Relaxed structures from a DFT study of N on Se's site at the Zn core of the 30° Shockley partial in ZnSe (F-43m)

They can include metastable forms and reference structures, such as a clean host or a free molecule. Learned potentials proposed many of the starting structures, and made any amorphous part.

The defect in the perfect supercell (NSe287Zn288, charge +1), relaxed in r2SCAN:
576
Lattice="20.8208 -19.63 0 20.8208 19.63 0 0 0 16.0279" pbc="T T T"
Se 20.814 -17.181 0.001
Zn 23.127 -16.361 0.001
Se 16.195 -13.914 0.001
Se 23.134 -13.905 0.002
Zn 18.507 -13.091 0.002
Zn 25.447 -13.084 0.002
Se 11.569 -10.64 0.003
Se 18.509 -10.635 0.003
Se 25.454 -10.63 0.002
Zn 13.882 -9.819 0.003
Zn 20.823 -9.815 0.003
Zn 27.769 -9.806 0
Se 13.882 -7.362 0.003
Se 20.825 -7.359 0.004
Se 27.775 -7.355 0.001
Zn 9.251 -6.547 0.004
Zn 16.196 -6.542 0.004
Zn 23.142 -6.542 0.004
Se 9.25 -4.091 0.003
Se 16.197 -4.085 0.004
Se 23.148 -4.087 0.005
Zn 4.613 -3.274 0.002
Zn 11.564 -3.271 0.004
Zn 18.513 -3.267 0.005
Zn 25.469 -3.277 0.003
Se 4.62 -0.819 0.001
Se 11.565 -0.814 0.003
Se 18.508 -0.811 0.004
Se 25.457 -0.82 0.003
Zn 6.933 0.001 0.002
Zn 13.878 0.007 0.004
Zn 20.825 0.002 0.005
Zn 41.62 -0.008 -0.001
Se 27.768 2.444 0.002
Se 34.702 2.435 -0.001
Se 6.938 2.457 0.002
Se 13.877 2.464 0.003
Se 20.821 2.458 0.004
Zn 30.086 3.249 0.002
Zn 9.25 3.281 0.002
Zn 16.19 3.287 0.004
Zn 23.137 3.27 0.004
Se 9.254 5.737 0.002
Se 16.187 5.743 0.002
Se 23.134 5.726 0.004
Se 30.08 5.709 0.003
Zn 25.449 6.538 0.004
Zn 32.391 6.532 0.003
Zn 11.563 6.569 0.001
Zn 18.502 6.555 0.003
Se 11.565 9.023 -0.001
Se 18.499 9.008 0.001
Se 25.446 8.994 0.003
Zn 20.813 9.82 0.003
Zn 27.761 9.807 0.004
Se 20.81 12.273 0.001
Se 27.759 12.264 0.003
Zn 16.152 13.116 0.006
Zn 23.123 13.086 0.002
Se 23.119 15.54 0
Se 33.526 -4.075 1.908
Zn 19.661 -16.361 2.005
Se 19.665 -13.905 2.006
Se 26.603 -13.904 2.006
Zn 15.039 -13.095 2.004
Zn 21.978 -13.086 2.006
Se 15.039 -10.637 2.006
Se 21.982 -10.63 2.006
Se 28.918 -10.629 2.006
Zn 17.353 -9.816 2.006
Zn 24.297 -9.812 2.006
Zn 31.229 -9.796 2.005
Se 10.41 -7.365 2.007
Se 17.354 -7.359 2.007
Se 24.302 -7.357 2.006
Se 31.236 -7.35 1.997
Zn 12.724 -6.544 2.007
Zn 19.669 -6.54 2.008
Zn 26.619 -6.539 2.002
Zn 33.559 -6.518 1.982
Se 5.775 -4.093 2.005
Se 12.723 -4.088 2.007
Se 19.671 -4.085 2.008
Se 26.65 -4.087 1.994
Zn 8.089 -3.274 2.006
Zn 15.038 -3.268 2.008
Zn 21.99 -3.271 2.009
Zn 28.99 -3.289 1.958
Zn 35.839 -3.297 1.981
Se 1.144 -0.82 2.002
Se 8.092 -0.818 2.005
Se 15.036 -0.812 2.007
Se 21.983 -0.816 2.008
Se 28.937 -0.832 1.996
Se 35.852 -0.827 1.995
Zn 31.269 -0.067 1.959
Zn 3.458 -0.003 2.004
Zn 10.405 0.004 2.006
Zn 17.351 0.008 2.008
Zn 24.302 -0.004 2.007
Zn 38.155 -0.008 2.002
Se 31.246 2.408 1.993
Se 3.465 2.452 2.005
Se 10.407 2.459 2.005
Se 17.347 2.465 2.007
Se 24.295 2.452 2.008
Se 38.17 2.451 2.005
Zn 5.778 3.272 2.006
Zn 12.719 3.285 2.006
Zn 19.663 3.278 2.008
Zn 26.612 3.261 2.006
Zn 33.547 3.252 2
Se 12.719 5.74 2.003
Se 19.66 5.733 2.007
Se 26.607 5.718 2.007
Se 33.547 5.712 2.004
Zn 8.094 6.549 2.006
Zn 21.975 6.545 2.008
Zn 28.923 6.529 2.007
Zn 15.025 6.579 1.999
Se 15.016 9.036 1.984
Se 21.972 9 2.007
Se 28.919 8.987 2.007
Zn 17.335 9.832 2.002
Zn 24.287 9.813 2.007
Zn 31.232 9.808 2.007
Se 17.333 12.283 1.997
Se 24.284 12.268 2.006
Zn 19.644 13.096 2.001
Zn 26.599 13.082 2.007
Se 19.623 15.548 1.982
Zn 21.942 16.355 1.997
Se 20.819 -17.176 4.009
Zn 23.131 -16.359 4.009
Se 16.197 -13.905 4.009
Se 23.133 -13.904 4.01
Zn 18.509 -13.086 4.009
Zn 25.446 -13.086 4.01
Se 11.57 -10.641 4.009
Se 18.511 -10.63 4.01
Se 25.448 -10.632 4.011
Zn 13.883 -9.819 4.01
Zn 20.825 -9.812 4.01
Zn 27.762 -9.813 4.01
Se 13.883 -7.362 4.01
Se 20.828 -7.356 4.01
Se 27.767 -7.361 4.009
Zn 9.25 -6.548 4.011
Zn 16.197 -6.541 4.011
Zn 23.145 -6.541 4.01
Zn 30.085 -6.547 4
Se 9.249 -4.092 4.01
Se 16.198 -4.085 4.011
Se 23.157 -4.086 4.008
Se 30.091 -4.094 4.001
Se 36.999 -4.084 4.002
Zn 4.609 -3.276 4.007
Zn 11.562 -3.271 4.011
Zn 18.515 -3.266 4.013
Zn 25.481 -3.278 3.999
Zn 32.411 -3.29 3.954
Se 4.619 -0.821 4.008
Se 11.564 -0.815 4.01
Se 18.509 -0.81 4.012
Se 25.463 -0.823 4.008
Se 32.399 -0.832 4
Se 39.322 -0.817 4.006
Zn 6.932 -0.002 4.009
Zn 13.877 0.007 4.01
Zn 20.826 0.003 4.013
Zn 27.783 -0.018 4.002
Zn 34.71 -0.012 3.999
Zn 41.633 -0.001 4.008
Se 27.772 2.44 4.007
Se 34.706 2.447 4.007
Se 6.936 2.453 4.009
Se 13.876 2.463 4.009
Se 20.821 2.458 4.012
Zn 30.093 3.24 3.998
Zn 9.248 3.274 4.01
Zn 16.188 3.289 4.008
Zn 23.138 3.27 4.013
Zn 37.016 3.268 4.008
Se 9.25 5.728 4.01
Se 16.182 5.746 4.004
Se 23.133 5.726 4.012
Se 30.083 5.702 4.006
Zn 25.45 6.537 4.012
Zn 32.392 6.531 4.008
Zn 11.561 6.553 4.01
Zn 18.499 6.554 4.009
Se 11.562 9.005 4.008
Se 18.495 9.008 4.006
Se 25.446 8.993 4.011
Zn 13.872 9.832 4.005
Zn 20.81 9.822 4.008
Zn 27.761 9.806 4.012
Se 13.869 12.284 4.003
Se 20.807 12.276 4.005
Se 27.758 12.262 4.011
Zn 16.182 13.095 4.006
Zn 23.122 13.088 4.008
Se 23.113 15.542 4.002
Zn 18.49 16.358 4.003
Zn 19.663 -16.358 6.013
Se 19.665 -13.903 6.013
Se 26.602 -13.905 6.014
Zn 15.04 -13.089 6.013
Zn 21.978 -13.085 6.014
Se 15.041 -10.633 6.013
Se 21.979 -10.63 6.014
Se 28.916 -10.631 6.014
Zn 17.355 -9.813 6.014
Zn 24.294 -9.813 6.015
Zn 31.229 -9.81 6.014
Se 10.41 -7.367 6.013
Se 17.356 -7.357 6.014
Se 24.298 -7.359 6.015
Se 31.23 -7.358 6.014
Zn 12.724 -6.545 6.014
Zn 19.672 -6.538 6.015
Zn 26.615 -6.545 6.015
Zn 33.542 -6.532 6.014
Se 5.77 -4.092 6.013
Se 12.723 -4.088 6.014
Se 19.678 -4.083 6.014
Se 26.624 -4.091 6.014
Se 33.533 -4.081 6.013
Zn 8.085 -3.275 6.013
Zn 15.038 -3.267 6.014
Zn 22 -3.272 6.015
Zn 28.945 -3.283 6.014
Zn 35.847 -3.275 6.013
Se 1.15 -0.818 6.012
Se 8.091 -0.82 6.013
Se 15.036 -0.81 6.014
Se 21.988 -0.816 6.014
Se 28.932 -0.828 6.013
Se 35.858 -0.818 6.012
Zn 3.462 -0.002 6.013
Zn 10.404 0 6.014
Zn 17.349 0.012 6.015
Zn 24.307 -0.007 6.015
Zn 31.25 -0.024 6.013
Zn 38.168 -0.003 6.012
Se 24.299 2.449 6.014
Se 31.242 2.435 6.013
Se 3.467 2.453 6.013
Se 10.406 2.456 6.014
Se 17.344 2.469 6.014
Se 38.172 2.454 6.013
Zn 5.779 3.271 6.013
Zn 12.718 3.279 6.014
Zn 19.661 3.279 6.015
Zn 26.617 3.258 6.014
Zn 33.552 3.26 6.013
Se 12.718 5.734 6.014
Se 19.657 5.735 6.014
Se 26.61 5.715 6.013
Se 33.549 5.718 6.013
Zn 8.094 6.546 6.014
Zn 21.973 6.547 6.014
Zn 28.927 6.522 6.014
Zn 15.029 6.559 6.014
Se 15.025 9.013 6.014
Se 21.968 9.002 6.013
Se 28.921 8.981 6.013
Zn 17.34 9.825 6.014
Zn 24.284 9.814 6.014
Zn 31.232 9.806 6.014
Se 17.339 12.278 6.013
Se 24.281 12.269 6.013
Zn 19.652 13.092 6.013
Zn 26.596 13.082 6.013
Se 19.648 15.545 6.012
Zn 21.962 16.358 6.013
Se 20.819 -17.176 8.016
Zn 23.131 -16.359 8.017
Se 16.197 -13.905 8.017
Se 23.134 -13.904 8.017
Zn 18.51 -13.086 8.018
Zn 25.447 -13.086 8.018
Se 11.57 -10.641 8.017
Se 18.511 -10.63 8.018
Se 25.448 -10.632 8.018
Zn 13.883 -9.818 8.018
Zn 20.825 -9.812 8.019
Zn 27.762 -9.813 8.02
Se 13.883 -7.362 8.017
Se 20.828 -7.356 8.019
Se 27.767 -7.36 8.02
Zn 9.25 -6.548 8.017
Zn 16.197 -6.541 8.018
Zn 23.145 -6.541 8.02
Zn 30.085 -6.547 8.028
Se 9.249 -4.092 8.016
Se 16.198 -4.084 8.017
Se 23.157 -4.086 8.022
Se 30.091 -4.094 8.026
Se 36.999 -4.083 8.023
Zn 4.61 -3.275 8.019
Zn 11.563 -3.271 8.017
Zn 18.515 -3.266 8.017
Zn 25.482 -3.278 8.031
Se 4.619 -0.82 8.018
Se 11.564 -0.815 8.017
Se 18.509 -0.81 8.017
Se 25.463 -0.822 8.021
Se 32.399 -0.832 8.025
Se 39.322 -0.816 8.018
Zn 6.932 -0.002 8.018
Zn 13.877 0.007 8.018
Zn 20.827 0.003 8.017
Zn 27.783 -0.017 8.026
Zn 34.71 -0.012 8.026
Zn 41.633 -0.001 8.017
Se 27.772 2.441 8.02
Se 34.706 2.448 8.018
Se 6.936 2.453 8.018
Se 13.876 2.463 8.019
Se 20.821 2.458 8.016
Zn 30.093 3.24 8.029
Zn 9.248 3.274 8.018
Zn 16.188 3.289 8.02
Zn 23.138 3.27 8.016
Zn 37.016 3.268 8.018
Se 9.25 5.728 8.018
Se 16.182 5.746 8.024
Se 23.133 5.726 8.015
Se 30.083 5.702 8.02
Zn 25.45 6.537 8.016
Zn 32.392 6.531 8.018
Zn 11.561 6.553 8.019
Zn 18.499 6.555 8.019
Se 11.562 9.005 8.02
Se 18.495 9.009 8.021
Se 25.446 8.993 8.015
Zn 13.872 9.833 8.024
Zn 20.81 9.822 8.019
Zn 27.761 9.806 8.015
Se 13.869 12.285 8.024
Se 20.807 12.276 8.02
Se 27.758 12.262 8.015
Zn 16.182 13.095 8.021
Zn 23.122 13.088 8.018
Se 23.114 15.542 8.023
Zn 18.49 16.358 8.022
Zn 32.411 -3.29 8.072
Zn 19.661 -16.361 10.021
Se 19.665 -13.904 10.021
Se 26.603 -13.904 10.022
Zn 15.039 -13.095 10.022
Zn 21.979 -13.085 10.022
Se 15.039 -10.637 10.021
Se 21.982 -10.63 10.022
Se 28.918 -10.628 10.022
Zn 17.353 -9.815 10.022
Zn 24.297 -9.811 10.024
Zn 31.229 -9.795 10.025
Se 10.41 -7.365 10.02
Se 17.354 -7.359 10.021
Se 24.302 -7.357 10.023
Se 31.236 -7.349 10.031
Zn 12.724 -6.544 10.021
Zn 19.669 -6.54 10.022
Zn 26.619 -6.539 10.028
Zn 33.559 -6.517 10.046
Se 5.775 -4.093 10.02
Se 12.724 -4.088 10.02
Se 19.672 -4.084 10.021
Se 26.651 -4.086 10.034
Zn 8.089 -3.274 10.02
Zn 15.038 -3.268 10.021
Zn 21.99 -3.271 10.021
Zn 35.839 -3.296 10.044
Se 1.145 -0.82 10.023
Se 8.093 -0.818 10.021
Se 15.036 -0.811 10.021
Se 21.984 -0.815 10.021
Se 28.937 -0.831 10.031
Se 35.852 -0.826 10.029
Zn 3.458 -0.003 10.022
Zn 10.405 0.004 10.021
Zn 17.351 0.008 10.021
Zn 24.302 -0.004 10.023
Zn 38.155 -0.007 10.022
Se 31.246 2.409 10.033
Se 3.465 2.452 10.021
Se 10.407 2.46 10.022
Se 17.347 2.465 10.021
Se 24.295 2.452 10.02
Se 38.171 2.451 10.02
Zn 5.778 3.272 10.021
Zn 12.719 3.285 10.023
Zn 19.664 3.278 10.021
Zn 26.612 3.262 10.022
Zn 33.547 3.253 10.025
Se 12.719 5.741 10.025
Se 19.66 5.733 10.021
Se 26.607 5.719 10.02
Se 33.548 5.713 10.022
Zn 8.094 6.549 10.022
Zn 21.976 6.545 10.02
Zn 28.923 6.53 10.02
Zn 15.025 6.579 10.03
Se 15.015 9.036 10.044
Se 21.972 9 10.02
Se 28.92 8.987 10.019
Zn 17.334 9.832 10.026
Zn 24.287 9.813 10.02
Zn 31.232 9.808 10.02
Se 17.333 12.283 10.029
Se 24.285 12.268 10.02
Zn 19.645 13.096 10.025
Zn 26.599 13.082 10.02
Se 19.624 15.548 10.042
Zn 21.943 16.356 10.028
Se 33.525 -4.074 10.117
Zn 28.991 -3.288 10.07
Zn 31.27 -0.066 10.068
Se 20.814 -17.181 12.024
Zn 23.127 -16.361 12.025
Se 16.195 -13.914 12.025
Se 23.134 -13.905 12.025
Zn 18.507 -13.091 12.025
Zn 25.448 -13.084 12.026
Se 11.569 -10.64 12.024
Se 18.509 -10.634 12.025
Se 25.454 -10.63 12.026
Zn 13.882 -9.818 12.024
Zn 20.823 -9.814 12.025
Zn 27.769 -9.805 12.029
Se 13.882 -7.362 12.024
Se 20.826 -7.359 12.025
Se 27.776 -7.354 12.028
Zn 9.251 -6.547 12.024
Zn 16.196 -6.541 12.025
Zn 23.142 -6.542 12.026
Se 9.25 -4.091 12.024
Se 16.197 -4.085 12.024
Se 23.148 -4.087 12.025
Zn 4.613 -3.274 12.024
Zn 11.564 -3.271 12.024
Zn 18.513 -3.267 12.025
Zn 25.469 -3.277 12.026
Se 4.62 -0.819 12.024
Se 11.565 -0.814 12.024
Se 18.508 -0.811 12.024
Se 25.458 -0.82 12.025
Se 39.309 -0.824 12.026
Zn 6.933 0.001 12.024
Zn 13.878 0.007 12.025
Zn 20.825 0.002 12.025
Zn 27.779 -0.015 12.035
Zn 41.62 -0.007 12.026
Se 27.768 2.444 12.025
Se 34.702 2.436 12.026
Se 6.938 2.457 12.024
Se 13.877 2.464 12.025
Se 20.821 2.458 12.024
Zn 30.086 3.249 12.025
Zn 9.25 3.281 12.025
Zn 16.19 3.287 12.025
Zn 23.138 3.27 12.024
Zn 37.011 3.257 12.027
Se 9.254 5.737 12.026
Se 16.186 5.743 12.026
Se 23.134 5.726 12.023
Se 30.08 5.71 12.023
Zn 25.449 6.538 12.024
Zn 32.391 6.533 12.024
Zn 11.563 6.57 12.028
Zn 18.502 6.555 12.026
Se 11.565 9.023 12.029
Se 18.499 9.008 12.025
Se 25.446 8.994 12.023
Zn 20.813 9.821 12.024
Zn 27.761 9.807 12.024
Se 20.81 12.273 12.024
Se 27.759 12.264 12.023
Zn 16.152 13.116 12.022
Zn 23.123 13.086 12.024
Se 23.119 15.54 12.024
Zn 18.422 16.35 12.05
Zn 30.089 -6.52 12.053
Se 30.182 -4.078 12.062
Se 36.924 -4.072 12.09
Se 32.415 -0.922 12.06
Zn 34.686 -0.027 12.05
Zn 13.858 9.902 12.051
Se 13.834 12.354 12.092
Zn 32.623 -3.44 12.42
Zn 19.643 -16.378 14.027
Se 19.659 -13.918 14.027
Se 26.612 -13.894 14.028
Zn 15.039 -13.094 14.027
Zn 21.972 -13.093 14.028
Se 15.039 -10.636 14.027
Se 21.978 -10.636 14.028
Se 28.945 -10.602 14.028
Zn 17.353 -9.816 14.028
Zn 24.293 -9.815 14.028
Zn 31.258 -9.732 14.029
Se 10.41 -7.365 14.027
Se 17.354 -7.359 14.028
Se 24.297 -7.361 14.029
Se 31.309 -7.28 14.028
Zn 12.724 -6.544 14.028
Zn 19.669 -6.541 14.029
Zn 26.614 -6.542 14.029
Zn 33.536 -6.049 14.029
Se 5.776 -4.092 14.027
Se 12.724 -4.088 14.028
Se 19.671 -4.085 14.028
Se 26.625 -4.09 14.028
N 33.544 -4.086 14.026
Zn 35.391 -3.43 14.026
Zn 8.09 -3.273 14.027
Zn 15.038 -3.268 14.028
Zn 21.989 -3.271 14.029
Zn 28.956 -3.304 14.028
Se 35.813 -0.917 14.026
Se 1.147 -0.819 14.026
Se 8.093 -0.817 14.027
Se 15.036 -0.812 14.028
Se 21.982 -0.816 14.028
Se 28.937 -0.833 14.027
Zn 38.108 -0.056 14.026
Zn 3.46 0 14.027
Zn 10.406 0.004 14.028
Zn 17.351 0.008 14.029
Zn 24.3 -0.005 14.029
Zn 31.271 -0.032 14.028
Se 31.24 2.431 14.027
Se 38.155 2.417 14.026
Se 3.469 2.455 14.027
Se 10.408 2.46 14.027
Se 17.347 2.465 14.028
Se 24.294 2.452 14.028
Zn 5.782 3.28 14.027
Zn 12.72 3.285 14.028
Zn 19.664 3.277 14.028
Zn 26.611 3.263 14.028
Zn 33.547 3.256 14.027
Se 12.72 5.741 14.028
Se 19.661 5.732 14.028
Se 26.607 5.72 14.027
Se 33.547 5.716 14.027
Zn 21.976 6.546 14.028
Zn 28.923 6.53 14.028
Zn 8.104 6.572 14.028
Zn 15.029 6.573 14.028
Se 15.026 9.027 14.028
Se 21.973 9 14.027
Se 28.919 8.988 14.027
Zn 17.34 9.84 14.028
Zn 24.288 9.813 14.027
Zn 31.232 9.808 14.028
Se 17.33 12.286 14.027
Se 24.286 12.268 14.027
Zn 19.639 13.089 14.027
Zn 26.599 13.083 14.027
Se 19.638 15.542 14.026
Zn 21.951 16.356 14.027
Zn 32.623 -3.442 15.635
Zn 30.089 -6.521 16.004
Se 30.182 -4.079 15.993
Se 36.923 -4.072 15.961
Se 32.414 -0.922 15.994
Se 39.308 -0.825 16.026
Zn 27.779 -0.016 16.021
Zn 34.685 -0.028 16.002
Zn 37.011 3.257 16.026
Zn 13.858 9.902 16.006
Se 13.834 12.354 15.963
Zn 18.422 16.35 16.003
